At the DFT-HSE06 level, a Cr substitutional on Sn in tetragonal rutile SnO2 (charge 0, spin 1, about D2h symmetry, nucleus: Sn with 6 O at 2.05 to 2.11 Å, 3.68 Å from the atom with the most spin, mean of 4 alike) (remark: the isotropic part lacks core polarization) shows an isotropic ¹¹⁹Sn hyperfine coupling a of -29.4 MHz and an axial ¹¹⁹Sn hyperfine coupling b (A∥ = a + 2b) of -1.94 MHz.